Simulation summary

Crystal & System & Functional & Remark & Result \\
\hline
α-cristobalite SiO2(101) with 4.9 single silanols per nm² & etch step (*O)3HfF + HCl(g) → (*O)2HfClF···*OH (HCl adding across the Hf-O back bond; Hf in place of the reacting Si atom), 1.63 nm² cell & rev-vdW-DF2//r2SCAN+rVV10 & not checked against measurements & product energy relative to the separated reactants -0.59 eV; reaction energy E_rxn of product formation at the best site located, referenced to infinitely separated reactants -0.88 eV \\
the reaction Rh(CH2CHCH2)(CO)* → Rh(CO)* + CH2CHCH2* on Rh(111) & - & RPBE//rev-vdW-DF2 & this method puts whole depositions too far uphill & reaction energy relative to isolated adsorbed species, without coadsorbate interactions 0.37 eV \\
dissociation of adsorbed cyclo[CCHCHCHCHCH] into cyclo[CCCHCHCHCH]* and H* on Ru(0001) & - & r2SCAN+rVV10//rev-vdW-DF2 & not checked against measurements & reaction energy relative to isolated adsorbed species, without coadsorbate interactions 0.50 eV \\
reaction MoCp(CO)2(NO)* + O* → Mo(cyclo[CCHCHCHCH])(CO)2(NO)* + OH* on Mo(111) & - & optB88-vdW//rev-vdW-DF2 & this method puts whole depositions too far uphill & reaction energy relative to isolated adsorbed species, without coadsorbate interactions 0.96 eV \\